1. Ta₃W₂ (space group Fmmm, No. 69), uniaxial strain ∥ [100]: -2%: EAM (force field) energy difference ΔE with respect to the unstrained lattice 4.463 meV per atom, uniaxial stress (tension positive) -4.172 GPa
2. m-HfO₂, +1.5% biaxial strain parallel to (001): PBE (remark: doubtful) energy difference ΔE with respect to the unstrained lattice 6.204 meV per atom
3. NiPt₂Fe (space group P4/mmm, No. 123), uniaxial strain ∥ [001]: -1%: EAM (force field) energy difference ΔE with respect to the unstrained lattice 0.217 meV per atom, uniaxial stress (tension positive) -0.525 GPa
4. SnGeSe2, sheet, +3.2% uniaxial strain in its plane, at right angles to a shortest lattice vector: CHGNet 0.3.0 (machine-learned potential) energy difference ΔE with respect to the unstrained lattice 0.946 meV per atom, σ2D (uniaxial, tensile positive) 0.212 N/m
5. Zn₂SeTe (space group R3m, No. 160), uniaxial strain ∥ [0001]: -1%: RPBE energy difference ΔE with respect to the unstrained lattice 0.491 meV per atom, uniaxial stress (tension positive) -0.572 GPa
6. GeSiO₄ (space group P4̄2₁m, No. 113), +1.5% strain along the [001] axis, no transverse cell relaxation: PET-MAD-S 1.6 (machine-learned potential) energy difference ΔE with respect to the unstrained lattice 3.663 meV per atom, uniaxial stress (tension positive) 9.048 GPa
7. Ni4SiGe3 (space group Pm), +2% uniaxial strain along [010], other dimensions held: PBE (remark: doubtful) energy difference ΔE with respect to the unstrained lattice 2.836 meV per atom
8. Co₄ZrCaSi₄ (space group C2/m, No. 12), uniaxial strain ∥ [010]: -2.25%: PET-OMat-S (machine-learned potential) energy difference ΔE with respect to the unstrained lattice 4.469 meV per atom, uniaxial stress (tension positive) -4.412 GPa
9. Zn₇S₂Se₅ (space group R3m, No. 160), uniaxial strain ∥ [0001]: +1.5%: PBE energy difference ΔE with respect to the unstrained lattice 1.333 meV per atom, uniaxial stress (tension positive) 1.448 GPa
10. Y2Sc2Al3N7 (space group R-3m), +3.6% shear strain between [1-100] and [0001]: PBE energy difference ΔE with respect to the unstrained lattice 5.440 meV per atom, shear stress 4.344 GPa
11. rock-salt TiN (space group Fm3̄m, No. 225), +1.5% biaxial strain parallel to (001): MEAM (force field) energy difference ΔE with respect to the unstrained lattice 8.808 meV per atom, avg. in-plane stress (+ = tension) 9.452 GPa
12. InAlPSb (space group Pmm2), +2.4% uniaxial strain along [001]: PBEsol energy difference ΔE with respect to the unstrained lattice 2.661 meV per atom, uniaxial stress (tension positive) 1.356 GPa
13. BaSrTi2O6 (space group Fm-3m), +1.5% biaxial strain in the (111) plane, other dimensions held: MACE-MPA-0 (machine-learned potential) energy difference ΔE with respect to the unstrained lattice 7.296 meV per atom, avg. in-plane stress (+ = tension) 5.927 GPa
14. chalcopyrite ZnGeAs₂ (space group I4̄2d, No. 122), +3% biaxial strain parallel to (001): SevenNet-l3i5 (machine-learned potential) energy difference ΔE with respect to the unstrained lattice 9.339 meV per atom, avg. in-plane stress (+ = tension) 2.094 GPa
15. AlGa₆Sb₇ (space group R3m, No. 160), uniaxial strain ∥ [0001]: +1.6%: PET-OMat-S (machine-learned potential) energy difference ΔE with respect to the unstrained lattice 2.021 meV per atom, uniaxial stress (tension positive) 1.343 GPa
16. Ba3Si6N4O9 (space group P3), -3% biaxial strain in the (0001) plane: SevenNet-l3i5 (machine-learned potential) energy difference ΔE with respect to the unstrained lattice 17.72 meV per atom, avg. in-plane stress (+ = tension) -6.469 GPa